Calculated properties

GGA-PBEsol run on ordered Nb0.5Ta0.5Al3 in C2/m, (001) biaxial strain, ε = +1% finished: density of states within about 0.2 eV of the Fermi energy = 0.145 states/eV per atom
GGA-PBEsol run on AuAg3In3Ga in Amm2, under biaxial strain of -3% in the (010) plane, other dimensions fixed finished: density of states within about 0.2 eV of the Fermi energy = 0.318 states/eV per atom
GGA-PBEsol run on CdV2SnO6 in R3 finished: density of states within about 0.2 eV of the Fermi energy = 0.622 states/eV per atom, spin polarisation near the Fermi level = 99.58 %, maximum site-projected spin moment = 0.913 μ_B
SCAN run on PdPt3 in R-3m finished: density of states within about 0.2 eV of the Fermi energy = 1.642 states/eV per atom, average vF = 3.958 10⁵ m/s